DFT results

| Crystal | System | Method | Remark | Shortest Pd-Pd bond distance [Å] | Largest bonded Pd–Pd distance [Å] | Pd–F bond length to the adsorbate [Å] |
|---|---|---|---|---|---|---|
| pristine Pd(111) | surface Pd atom (bonded to 9 Pd, and to F of the adsorbate; level with the adsorbate-free surface's top heavy atom; one of 3 alike) beside reacted NF3 (split into F2N (on Pd) and F (on Pd)), adsorbed at an areal density of 0.95/nm² | r2SCAN+rVV10 | other products may be lower | 2.65 | 2.88 | 2.20 |